First-principles data

Q: What does DFT-r2SCAN give for an O atom (neighbours Ga at 1.82 Å (which has 3 O), Zn at 1.98 Å (4 O), In at 2.14 Å (5 O); 2.84 Å from the defect) at an O vacancy (charge +1; the missing O was bonded to 1 In and 2 Ga; nearest metals Ga at 1.7 Å, In at 2.2 Å, Ga at 2.5 Å, Zn at 3.0 Å and Ga at 3.5 Å) in low-density amorphous structure of InGaZnO<sub>4</sub> at 5.53 grams per cubic centimetre (remark: not checked against measurements; a learned potential made the glass; it may ionize in a larger cell; this form is never the stable one in HSE06)?
A: The one-third of the trace of the ¹⁷O hyperfine tensor is -32.5 MHz, the principal ¹⁷O HFCC (smallest in magnitude) is -19.9 MHz, the ¹⁷O hyperfine principal value (intermediate in magnitude) is -20.2 MHz and the largest-magnitude ¹⁷O A-tensor principal component is -57.4 MHz.